[r2SCAN+rVV10 with HSE06 band edges] MgZnTe2 [I-42d], Mg-site Li, Δμ at the growth limit of lowest defect ΔHf: formation energy with the Fermi level at midgap = -0.07 eV
[r2SCAN+rVV10 with HSE06 band edges] CdZn4Te4S [Imm2], interstitial H, Δμ at the growth limit of lowest defect ΔHf: formation energy with the Fermi level at midgap = 2.04 eV
[r2SCAN with HSE06 band edges] Ca5Si2N6 [C2/m], P on Si's site, site 4i at 0.35 0 0.93, in the growth that favours it most (remark: further charges may be stable): formation energy with the Fermi level at midgap = 0.30 eV
[r2SCAN+rVV10 with HSE06 band edges] WS2 [P-6m2], W vacancy defect, 2h position, fractional coordinates 1/3, 2/3, 0.32, in the growth environment where the defect forms most easily (remark: further charges may be stable): formation energy with the Fermi level at midgap = 3.77 eV
[r2SCAN+rVV10 with HSE06 band edges] InAlSb2 [R3m], Al-site Si, Δμ at the growth limit of lowest defect ΔHf: formation energy with the Fermi level at midgap = 1.05 eV
[r2SCAN with HSE06 band edges] Sc2In4O9 [P-3c1], Sc antisite on the In site, Wyckoff 4d, x = 1/3, y = 2/3, z = 0.31, chemical potentials most favourable to this defect: formation energy with the Fermi level at midgap = -0.06 eV
[r2SCAN with HSE06 band edges] Cu2InBSe4 [I-4], Se-site N, Δμ at the growth limit of lowest defect ΔHf: formation energy with the Fermi level at midgap = 3.22 eV
[r2SCAN with HSE06 band edges] BiSc(BO3)2 [R-3], Bi on Sc's site, in the growth that favours it most (remark: further charges may be stable): formation energy with the Fermi level at midgap = 0.47 eV
[r2SCAN with HSE06 band edges] BaAuSF [Cmme], Ba-site Eu, Δμ at the growth limit of lowest defect ΔHf: formation energy with the Fermi level at midgap = 0.25 eV
[r2SCAN+rVV10 with HSE06 band edges] AgCdAlTe3 [Cm], Te-site N, 2a (0.16, 0, 0.88), allowed μi giving the lowest defect ΔHf (remark: further charges may be stable): formation energy with the Fermi level at midgap = 2.91 eV
[r2SCAN with HSE06 band edges] Li8TaNb7O24 [R3], Ta-site Ti, Δμ at the growth limit of lowest defect ΔHf (remark: further charges may be stable): formation energy with the Fermi level at midgap = 0.52 eV
[r2SCAN+rVV10 with HSE06 band edges] sulvanite-type Cu3TaTe4, Te-site I, Δμ at the growth limit of lowest defect ΔHf (remark: further charges may be stable): formation energy with the Fermi level at midgap = 1.45 eV
[r2SCAN with HSE06 band edges] beta-FeSi2, Si vacancy defect, 16g position, fractional coordinates 0.13, 0.23, 0.45, growth environment where the defect forms most readily (remark: further charges may be stable): formation energy with the Fermi level at midgap = 2.17 eV
[r2SCAN with HSE06 band edges] cotunnite-type CaH2, Ca-site Na, Δμ at the growth limit of lowest defect ΔHf: formation energy with the Fermi level at midgap = 1.62 eV
[r2SCAN with HSE06 band edges] rhombohedral Al4C3 [R-3m], Ti on Al's site, site 6c at 0 0 0.13, in the growth that favours it most (remark: further charges may be stable): formation energy with the Fermi level at midgap = 1.21 eV
[r2SCAN with HSE06 band edges] MgB2C2 [Cmce], interstitial H, Δμ at the growth limit of lowest defect ΔHf: formation energy with the Fermi level at midgap = 1.38 eV